compound	case	theory	result
[Ni(C6H5N3)2(H2O)4]²⁺(aq)	octahedral, triplet, ligand bound by 2 ring N, protonated at ring N ×2; ligand, in any protonation state: benzotriazole	ωB97M-V/SMD//B3LYP-D4 with no outer waters	intrinsic atomic orbital (IAO) charge of the Ni atom 1.37 e; mean intrinsic atomic orbital charge per benzotriazole ligand 0.14 e; mean IAO charge of the aqua ligands 0.09 e; max q_IAO(H) 0.434 e; N_α − N_β on Ni 1.75
[Ni(C5H7O2)2(H2O)2] (solvent: water)	octahedral, triplet, ligand bound by 4 carbonyl O; ligand, in any protonation state: acetylacetonate	ωB97M-V/SMD//B3LYP-D4 with no outer waters	intrinsic atomic orbital (IAO) charge of the Ni atom 1.36 e; mean intrinsic atomic orbital charge per acetylacetonate ligand -0.76 e; mean IAO charge of the aqua ligands 0.07 e; max q_IAO(H) 0.426 e; N_α − N_β on Ni 1.75